Formula  Case  Functional  Remark  Reaction energy for chemisorption from the gas, with reaction at the surface (negative = exothermic) [eV]
1,3-dimethylimidazol-2-ylidene adsorbed on 4H-SiC(0001), with one OH on each top Si atom  coverage 1.02 per nm², reacted: C5H9N2 (with H from the surface, unbound)  RPBE-D3//r2SCAN+rVV10  not checked against measurements; an idealized termination; other products may be lower  -0.91
SiCl4/Si(100)-p(2×2), clean surface with buckled dimers  coverage 0.85 per nm², reacted: split into SiCl3 (on Si) and Cl (on Si), 1 Si-Cl bond opened  rev-vdW-DF2//r2SCAN+rVV10  the same calculation in r2SCAN+rVV10 missed its lab check; other products may be lower  -2.44